PBE gives monoclinic NaAlMo2O8 (P2) a mean Na-site bond distance (CN = 6) of 2.268 Å.